Computed values

Q: What does EAM (force field) give for tetragonal Ag8Ta (space group No. 139)?
A: The lowest optical phonon at the zone centre (negative if imaginary) is -33.93 cm⁻¹.

Q: What does optB88-vdW give for tetragonal CoHf4P (space group No. 124) (at the lattice parameters of Nb4CoP)?
A: The density of states within about 0.4 eV of the Fermi level is 0.849 states/eV per atom.

Task: estimate the r2SCAN result for orthorhombic InAgTeS (space group No. 24) (under uniaxial strain of +2% in the [100] direction).
Answer: energy relative to the unstrained cell 0.781 meV/atom and uniaxial stress, positive in tension 0.457 GPa

Q: What does rev-vdW-DF2 give for AlSnTe3 (space group P-31m)?
A: The volume is 32 Å³ per atom.

Q: What does LDA give for Nb3W4Mo (space group P4/mmm)?
A: The density of states within about 0.4 eV of the Fermi level is 0.533 states/eV per atom.

Task: estimate the HSE06+D3(BJ) result for C17H22B10 (space group P-1) (at 0.5 GPa) (remark: doubtful: the cell isn't fully relaxed).
Answer: computed band gap 2.7 eV

Q: What does PBEsol give for Mg2Zn5S7 (space group R3m)?
A: The computed band gap is 2.2 eV.

Q: What does HSE06+D3 give for monoclinic C12H8AgN5O3 (space group No. 5) (P = 6 GPa)?
A: The computed smallest direct gap is 2.871 eV.

Task: estimate the PBEsol result for trigonal CaBa2Te3 (space group No. 164).
Answer: elastic Debye temperature 191.9 K

Q: What does r2SCAN give for tetragonal PtRh3Y4 (space group No. 123)?
A: The lattice constant a is 4.844 Å, the lattice constant c is 6.904 Å, the density is 8.811 g/cm³, the mean distance to the nearest neighbour is 2.970 Å, the shortest distance from Y to its first shell of neighbours is 2.967 Å and the longest distance from Y to its first shell of neighbours is 2.981 Å.

Q: What does revPBE0 give for Cu2CdSnTe4 (space group I-4) (remark: doubtful: it includes the strain energy of another functional's geometry)?
A: The energy relative to the I-42m order is 8.420 meV/atom.

Q: What does rMS-RPBEl give for orthorhombic InZn4Y (space group No. 65) (remark: doubtful: it includes the strain energy of another functional's geometry)?
A: The formation energy is -0.3 eV per atom.

Q: What does LDA give for MgMoN2 (space group P63/mmc) (+1.5% biaxial strain in the (0001) plane)?
A: The computed band gap is 0.4 eV.

Q: What does r2SCAN give for rhombohedral Zr8SiC3 (space group No. 166) (at the lattice parameters of Ti8SiC3)?
A: The density of states within about 0.4 eV of the Fermi level is 0.508 states/eV per atom.

Q: What does r2SCAN give for cubic PbCu7 (space group No. 225)?
A: The computed band gap is 0.0 eV.

Q: What does PBEsol+SOC give for Au5AgSb (space group P4/mmm)?
A: The computed band gap is 0.0 eV.

Task: estimate the r²SCAN+D3(BJ) result for orthorhombic Hf2S2TeSe (space group No. 26).
Answer: formation energy -1.6 eV per atom

Q: What does optB88-vdW give for KTlZn2P2 (space group P-3m1)?
A: The electron effective mass is 0.35 electron masses.

Q: What does r2SCAN give for tetragonal Cu2CdI4 (space group No. 121)?
A: The bulk modulus is 21 GPa.

Task: estimate the HSE06+D3(BJ) result for monoclinic C16H8Br8GaS4Se8 (space group No. 15).
Answer: computed band gap 0.0 eV

Task: estimate the r2SCAN result for HfZrTi2Cu4Si8 (space group I4mm) (+4.5% shear strain between [110] and [001]).
Answer: mean distance to the nearest neighbour 2.479 Å, shortest distance from Ti to its first shell of neighbours 2.614 Å and longest distance from Ti to its first shell of neighbours 2.951 Å

When C (phase not stated) is measured, the band gap is 5.47 eV (indirect).
Q: What does HSE06@PBE give for cubic C (space group No. 206)?
A: The computed band gap is 3.6 eV.

Q: What does PET-OMAD-S (machine-learned potential) give for tetragonal TaCs2SBr5 (space group No. 107)?
A: The shear modulus (Hill average) is 6.10 GPa, the Young's modulus (Hill average) is 15.60 GPa, the elastic constant C11 is 24.02 GPa, the elastic constant C12 is 5.28 GPa, the elastic constant C13 is 7.95 GPa and the elastic constant C33 is 16.11 GPa.

Q: What does vdW-DF-C09 give for orthorhombic Au5Ag5Pt2 (space group No. 47)?
A: The density of states within about 0.4 eV of the Fermi level is 0.377 states/eV per atom.